Simulation summary

* beta-tin(II) sulfide (Cmcm): r2SCAN meta-GGA electron band mass 0.20 m₀; vs expt.: SnS (orthorhombic, Pnma): electron mass = 0.45 m_e (density-of-states)
* TlCrS2 (R3m): r2SCAN meta-GGA electron band mass 0.51 m₀
* FeTl2BrF4 (P4/mmm): r2SCAN meta-GGA electron band mass 48.73 m₀
* Ca2GeAsCl5 (P3m1): r2SCAN+rVV10 electron band mass 0.14 m₀
* Ge11Si3 (R3): r2SCAN+rVV10 electron band mass 0.24 m₀
* Cd5Te4Cl2 (C2): r2SCAN+rVV10 electron band mass 0.13 m₀
* KTlCu2O2 (Imm2): r2SCAN meta-GGA electron band mass 0.60 m₀
* ScSI (Pmmn): r2SCAN+D4 electron band mass 1.96 m₀
* TlIn3I4 (Pmm2): r2SCAN+rVV10 electron band mass 0.26 m₀
* AgCuNa4As2 (Pmma): r2SCAN+rVV10 electron band mass 0.31 m₀
* Ge4Te3I2 (Cm): r2SCAN meta-GGA electron band mass 0.53 m₀
* KHf2N3 (I4/mmm): DFT (PBE) electron band mass 0.32 m₀
* PbLi2O2 (Fdd2): DFT (PBE) electron band mass 0.51 m₀
* ZnMg2P2 (P3m1): r2SCAN meta-GGA electron band mass 0.28 m₀
* HgBi2S4 (Fd-3m): r2SCAN+D4 electron band mass 0.11 m₀
* BiIBr2 (C2/m): r2SCAN+D4 electron band mass 0.59 m₀